dissociation of adsorbed C2H6 into C2H5* and H* on Al-terminated θ-CuAl2(001) was studied in optB88-vdW//rev-vdW-DF2 (remark: not checked against measurements), where its energy of reaction with all species adsorbed separately equals 0.17 eV. Within ωB97M-V//r2SCAN+rVV10, the reaction [C2H3O2]* + MoO2Br2 → Br* + [C2H3O2]MoO2Br at a full inhibitor layer of acetic acid (bound by AcOH + OH* → C2H3O2* + H2O; 3.4 per nm²) on amorphous SiO2 with 4.1 OH per 100 Å² of surface (1.45 nm² cell) (remark: not checked against measurements; one patch of a glass that a learned potential made; the by-product is still bonded; the slab has a lower form) is found to have a ΔE (separated reactants → intermediate with by-product still attached) of 0.47 eV. Within optB88-vdW//rev-vdW-DF2, the formation of 2 H* from surface-bound H2 on the (111) facet of Ir with CO already adsorbed at an areal density of 5.8 nm⁻² (1.03 nm² cell) (remark: not checked against measurements) is found to have an energy of reaction with all species adsorbed separately of -0.66 eV. Within r2SCAN+rVV10//rev-vdW-DF2, the reaction CH3CCHC(CH3)O* + O* → CH3CCHC(CH2)O* + OH* on Mo(110) (remark: not checked against measurements) is found to have an energy of reaction with all species adsorbed separately of 0.50 eV.